DFT results

When the reaction Hf(NMe2)4 → C8H23HfN4* + H* (by C-H scission; Hf(NMe2)4 = tetrakis(dimethylamido)hafnium) at a full inhibitor layer of pinacolborane (bound by HBpin → BC6H12O2* + ½ H2; 2.7 per nm²), less one molecule per cell, on clean W(110) (1.48 nm² surface unit cell, gas-phase pressure of 10 Pa) is calculated with transition-state theory on optB88-vdW//r2SCAN+rVV10 (remark: not checked against measurements; with estimated vibrations), the Arrhenius activation energy of the reaction from the adsorbed state (250 °C) is 0.65 eV, the log10 of the rate constant of the reaction from the adsorbed state in s⁻¹ (250 °C) is 2.3 and the log10 of the reaction probability per collision (250 °C) is -4.7. We ran transition-state theory on ωB97M-V//r2SCAN+rVV10 on the reaction O-H* + HfCl4 → O-HfCl3* + HCl at a full inhibitor layer of trichloro(propyl)silane (bound by Si(nPr)Cl3 + H* → SiC3H7Cl2* + HCl; 2.5 per nm²), less one molecule per cell, on a-HfO2 slab with 6.7 surface OH per nm² (1.19 nm² surface unit cell, gas-phase pressure of 10 Pa) (remark: not checked against measurements; one patch of a glass that a learned potential made; with estimated vibrations) and found that its Arrhenius activation energy of the reaction from the adsorbed state (250 °C) is 1.06 eV, its log10 of the rate constant of the reaction from the adsorbed state in s⁻¹ (250 °C) is 2.9, its log10 of the reverse rate constant in s⁻¹ (250 °C) is 8.3, its Arrhenius activation energy of desorption of the gaseous product (250 °C) is 0.18 eV, its log10 of the rate constant of desorption of the gaseous product in s⁻¹ (250 °C) is 12.5 and its log10 of the reaction probability per collision (250 °C) is 0.0. We ran transition-state theory on r2SCAN+rVV10 on the reaction Ru(EtCp)2 → C14H17Ru* + H* (by C-H scission; Ru(EtCp)2 = bis(ethylcyclopentadienyl)ruthenium) at a full inhibitor layer of benzenethiol (bound by PhSH → C6H5S* + ½ H2; 1.9 per nm²) on clean Ru(0001) (1.57 nm² surface unit cell, gas-phase pressure of 10 Pa) (remark: not checked against measurements; the inhibitors move aside, over an unknown barrier; with estimated vibrations) and found that its Arrhenius activation energy of the reaction from the adsorbed state (250 °C) is 0.84 eV, its log10 of the prefactor of the reaction from the adsorbed state in s⁻¹ (250 °C) is 12.8, its log10 of the rate constant of the reaction from the adsorbed state in s⁻¹ (250 °C) is 4.8, its log10 of the reverse rate constant in s⁻¹ (250 °C) is 11.3 and its log10 of the reaction probability per collision (250 °C) is -6.8. When the reaction Al(iBu)3 → AlC8H18* + C4H8* + H* (in which further bonds part too; Al(iBu)3 = triisobutylaluminium) on clean Cu(111) (1.48 nm² surface unit cell, gas-phase pressure of 10 Pa) is calculated with transition-state theory on optB88-vdW//r2SCAN+rVV10 (remark: r2SCAN+rVV10 missed its lab check on sticking probabilities; a lower path may exist), the Arrhenius activation energy of the reaction from the adsorbed state (250 °C) is 0.83 eV, the log10 of the rate constant of the reaction from the adsorbed state in s⁻¹ (250 °C) is 4.4 and the log10 of the reaction probability per collision (250 °C) is 0.0. When the reaction O-H* + Ru(EtCp)(NC4H4) → O-Ru(EtCp)* + pyrrole (Ru(EtCp)(NC4H4) = (ethylcyclopentadienyl)(pyrrolyl)ruthenium) at a full inhibitor layer of (dimethylamino)trimethylsilane (bound by SiMe3(NMe2) + H* → SiC3H9* + C2H7N; 2.8 per nm²), less one molecule per cell, on amorphous SiO2 with 4.1 OH per nm² (1.45 nm² cell, gas at 10 Pa) is calculated with transition-state theory on HSE06-D3(BJ)//r2SCAN+rVV10 (remark: not checked against measurements; from a constrained structure, not a true saddle; one patch of a glass that a learned potential made; the slab has a lower form; the top may be a constrained point on the way into the layer; with estimated vibrations), the Arrhenius activation energy of the reaction from the adsorbed state (250 °C) is 1.24 eV, the log10 of the rate constant of the reaction from the adsorbed state in s⁻¹ (250 °C) is -0.1, the log10 of the reverse rate constant in s⁻¹ (250 °C) is 7.1 and the log10 of the reaction probability per collision (250 °C) is -11.7. When the reaction [C6H5O3P]H* + MoCl5 → [C6H5O3P]MoCl4* + HCl at a full inhibitor layer of phenylphosphonic acid (bound by PhPO3H2 + OH* → PC6H6O3* + H2O; 3.6 per nm²) on a-Al2O3 slab with 7.2 surface OH per nm² (1.11 nm² surface unit cell, gas-phase pressure of 10 Pa) is calculated with transition-state theory on HSE06-D3(BJ)//r2SCAN+rVV10 (remark: not checked against measurements; one patch of a glass that a learned potential made; the slab has a lower form; with estimated vibrations), the Arrhenius activation energy of the reaction from the adsorbed state (400 °C) is 2.15 eV, the log10 of the rate constant of the reaction from the adsorbed state in s⁻¹ (400 °C) is -5.7 and the log10 of the reaction probability per collision (400 °C) is -15.1. When the reaction MoO2Cl2 → MoO2Cl* + Cl* at a full inhibitor layer of benzenethiol (bound by PhSH → C6H5S* + ½ H2; 2.0 per nm²) on clean Mo(110) (1.54 nm² surface unit cell, gas-phase pressure of 10 Pa) is calculated with transition-state theory on optB88-vdW//r2SCAN+rVV10 (remark: not checked against measurements; the inhibitors move aside, over an unknown barrier; with estimated vibrations), the Arrhenius activation energy of the reaction from the adsorbed state (400 °C) is 0.47 eV, the log10 of the rate constant of the reaction from the adsorbed state in s⁻¹ (400 °C) is 9.7, the log10 of the reverse rate constant in s⁻¹ (400 °C) is 4.0 and the log10 of the reaction probability per collision (400 °C) is 0.0. When the reaction [C8H17O3P]H* + Hf(NMe2)4 → [C8H17O3P]Hf(NMe2)3* + HNMe2 (Hf(NMe2)4 = tetrakis(dimethylamido)hafnium) at a full inhibitor layer of octylphosphonic acid (bound by OctPO3H2 + NH2* → PC8H18O3* + NH3; 4.3 per nm²) on a-Si3N4 with 4.3 NH2/nm² and 4.3 NH/nm² (1.16 nm² surface unit cell, gas-phase pressure of 10 Pa) is calculated with transition-state theory on ωB97M-V//r2SCAN+rVV10 (remark: not checked against measurements; from a constrained structure, not a true saddle; its edge-sharing tetrahedra may be unusually reactive; one patch of a glass that a learned potential made; the slab has a lower form; with estimated vibrations), the Arrhenius activation energy of the reaction from the adsorbed state (250 °C) is 3.51 eV, the log10 of the rate constant of the reaction from the adsorbed state in s⁻¹ (250 °C) is -25.3 and the log10 of the reaction probability per collision (250 °C) is -38.5. We ran transition-state theory on rev-vdW-DF2//r2SCAN+rVV10 on the reaction MoOCl4 → MoCl4* + O* on Si(100)-(2×1), with one NH2 and one H on each dimer, and every NH2 on the same side of the row (1.18 nm² cell, gas at 10 Pa) (remark: this method missed its lab check on sticking probabilities; an electron probably moves on adsorption; with estimated vibrations) and found that its Arrhenius activation energy of the reaction from the adsorbed state (250 °C) is 0.94 eV and its log10 of the rate constant of the reaction from the adsorbed state in s⁻¹ (250 °C) is 4.8. When the reaction F* + HfCp(NMe2)3 → NMe2* + Hf(C5H5)F(NMe2)2 (HfCp(NMe2)3 = (cyclopentadienyl)tris(dimethylamido)hafnium) on TiN(111):F (one F in each N site of the next layer to grow) (0.93 nm² surface unit cell, gas-phase pressure of 10 Pa) is calculated with transition-state theory on optB88-vdW//r2SCAN+rVV10 (remark: r2SCAN+rVV10 missed its lab check on sticking probabilities; a lower path may exist; a structure isn't fully relaxed; crowded by its periodic images), the Arrhenius activation energy of the reaction from the adsorbed state (250 °C) is 2.57 eV, the log10 of the rate constant of the reaction from the adsorbed state in s⁻¹ (250 °C) is -15.5, the log10 of the reverse rate constant in s⁻¹ (250 °C) is -9.0 and the log10 of the reaction probability per collision (250 °C) is -26.4. We ran transition-state theory on r2SCAN+rVV10 on the reaction C4H10O3P* + H2O → BuPO3H2 + OH* at a full inhibitor layer of butylphosphonic acid (bound by BuPO3H2 → PC4H10O3* + ½ H2; 4.8 per nm²) on clean Pt(111) (1.67 nm² surface unit cell, gas-phase pressure of 10 Pa) (remark: this method missed its lab check on layers' densities and losses; a higher saddle may lie on the way) and found that its Arrhenius activation energy of the reaction from the adsorbed state (250 °C) is 1.37 eV, its log10 of the prefactor of the reaction from the adsorbed state in s⁻¹ (250 °C) is 12.2, its log10 of the rate constant of the reaction from the adsorbed state in s⁻¹ (250 °C) is -1.0, its log10 of the reverse rate constant in s⁻¹ (250 °C) is 8.6 and its log10 of the reaction probability per collision (250 °C) is -18.3. We ran transition-state theory on optB88-vdW//r2SCAN+rVV10 on the reaction Ru(EtCp)* + H2 → RuH* + EtCpH on amorphous WO3 with 4.1 OH per nm² (a model of tungsten's native oxide), carrying the product of O-H* + Ru(EtCp)(dmpd) → O-Ru(EtCp)* + Hdmpd (1.46 nm² surface unit cell, gas-phase pressure of 10 Pa) (remark: not checked against measurements; a lower path may exist; one patch of a glass that a learned potential made; the precursor's own reaction is doubtful; with estimated vibrations) and found that its Arrhenius activation energy of the reaction from the adsorbed state (250 °C) is 1.04 eV, its log10 of the rate constant of the reaction from the adsorbed state in s⁻¹ (250 °C) is 3.1, its log10 of the reverse rate constant in s⁻¹ (250 °C) is 8.1 and its log10 of the forward rate per site in s⁻¹, ignoring the reverse reaction (250 °C) is -4.6. We ran transition-state theory on r2SCAN+rVV10 on the reaction C4H9S* + H2O → BuSH + OH* at a full inhibitor layer of butanethiol (bound by BuSH + OH* → C4H9S* + H2O; 3.8 per nm²) on model Ru native oxide: disordered RuO2 overlayer on Ru(0001), 3.8 OH per nm² (1.57 nm² surface unit cell, gas-phase pressure of 10 Pa) (remark: this method missed its lab check on layers' densities and losses; a higher saddle may lie on the way; a structure isn't fully relaxed; its electronic state is in doubt; one patch of a glass that a learned potential made) and found that its Arrhenius activation energy of the reaction from the adsorbed state (250 °C) is 1.87 eV, its log10 of the prefactor of the reaction from the adsorbed state in s⁻¹ (250 °C) is 14.2 and its log10 of the rate constant of the reaction from the adsorbed state in s⁻¹ (250 °C) is -3.8. We ran transition-state theory on rev-vdW-DF2//r2SCAN+rVV10 on the reaction HfCl4 → HfCl3* + Cl* at a full inhibitor layer of (dimethylamino)trimethylsilane (bound by SiMe3(NMe2) → SiC5H14N* + ½ H2; 2.0 per nm²), less one molecule per cell, on clean Rh(111) (0.99 nm² surface unit cell, gas-phase pressure of 10 Pa) (remark: not checked against measurements; its electronic state is in doubt; r2SCAN+rVV10's magnetism here may be an artefact; with estimated vibrations) and found that its Arrhenius activation energy of the reaction from the adsorbed state (250 °C) is 0.31 eV, its log10 of the rate constant of the reaction from the adsorbed state in s⁻¹ (250 °C) is 10.1, its log10 of the reverse rate constant in s⁻¹ (250 °C) is 6.5 and its log10 of the forward rate per site in s⁻¹, ignoring the reverse reaction (250 °C) is 4.1. When the reaction O-[C3H9Si]* + HfCl4 → O-HfCl3* + [C3H9Si]Cl at a full inhibitor layer of (dimethylamino)trimethylsilane (bound by SiMe3(NMe2) + H* → SiC3H9* + C2H7N; 2.8 per nm²) on wurtzite CoO(0001) with 5.7 bridging OH per nm² (a model of native cobalt oxide) (1.40 nm² surface unit cell, gas-phase pressure of 10 Pa) is calculated with transition-state theory on HSE06-D3(BJ)//r2SCAN+rVV10 (remark: not checked against measurements; with estimated vibrations), the Arrhenius activation energy of the reaction from the adsorbed state (250 °C) is 0.95 eV, the log10 of the rate constant of the reaction from the adsorbed state in s⁻¹ (250 °C) is 0.9 and the log10 of the reaction probability per collision (250 °C) is -12.4. When the reaction Ru(dmbd)(CO)3 → Ru(dmbd)(CO)2* + CO (Ru(dmbd)(CO)3 = tricarbonyl(2,3-dimethylbutadiene)ruthenium) on amorphous Si2N2O (1.7 NH2/nm², 3.4 OH/nm², 3.4 NH/nm²) (1.18 nm² surface unit cell, gas-phase pressure of 10 Pa) is calculated with transition-state theory on rev-vdW-DF2//r2SCAN+rVV10 (remark: this method missed its lab check on sticking probabilities; its edge-sharing tetrahedra may be unusually reactive; one patch of a glass that a learned potential made; the slab has a lower form), the Arrhenius activation energy of the reaction from the adsorbed state (250 °C) is 1.64 eV, the log10 of the rate constant of the reaction from the adsorbed state in s⁻¹ (250 °C) is -2.5, the log10 of the reverse rate constant in s⁻¹ (250 °C) is 10.6 and the log10 of the reaction probability per collision (250 °C) is -15.6.